At the HISS level, a regular Si-Si bond with added Cl near the interface of SiO2 on Si(001) (model 3) (1.6 Å into the Si from interface 1) (remark: one site in one model; shallow levels aren't counted; the passivant doesn't stay bonded at the defect; the defect moves or rebonds away from this site; its depth differs with its charge) shows a preferred charge state for a Fermi level at the Si valence-band edge of 1 e and an equilibrium charge state at E<sub>F</sub> = E<sub>C</sub> in Si of -1 e.